Calculated properties

* La2CoPtO6 (R-3, No. 148): r2SCAN+U bulk modulus 171 GPa
* barium hexafluorogermanate (Fm-3m, No. 225): r²SCAN bulk modulus 46 GPa
* Sc2WRuC3 (Cm): r²SCAN bulk modulus 182 GPa
* C12H9ClFNO3 (P-1, No. 2): r2SCAN+rVV10 bulk modulus 15 GPa